Computed values

At the r²SCAN level, amorphous Si89Zr11 oxynitride with 45% N (remark: a learned potential made the glass) shows a DC dielectric constant of 7.751.
According to r²SCAN+rVV10, LaZrON glass (19.8 at.% La, 19.8 at.% Zr, 42.2 at.% O and 18.1 at.% N) (remark: a learned potential made the glass) has a phonon heat capacity Cv(500 K) in the harmonic approximation of 0.417 J g⁻¹ K⁻¹ and a phonon heat capacity Cv(600 K) in the harmonic approximation of 0.428 J g⁻¹ K⁻¹.
At the r²SCAN+rVV10 level, silicon sodium boron oxide glass (Na/(Si+Na+B) = 0.3, B/(Si+Na+B) = 0.05) (remark: a learned potential made the glass) shows a phonon heat capacity Cv(500 K) in the harmonic approximation of 1.01 J g⁻¹ K⁻¹ and a phonon heat capacity Cv(600 K) in the harmonic approximation of 1.07 J g⁻¹ K⁻¹.
At the r²SCAN+rVV10 level, SiAlZrSrON glass (17.2 at.% Si, 9.4 at.% Al, 9.4 at.% Zr, 4.9 at.% Sr, 33.1 at.% O and 26 at.% N) (remark: a learned potential made the glass) shows an ion-clamped dielectric constant of 3.82 and a relative permittivity εr (static) of 11.8.